First-principles data

tetragonal SnZr₂Sc [P4/mmm, tetragonal]
functional: PBEsol with the coupling to phonons
Sommerfeld coefficient γ: 23.14 mJ/(mol K²)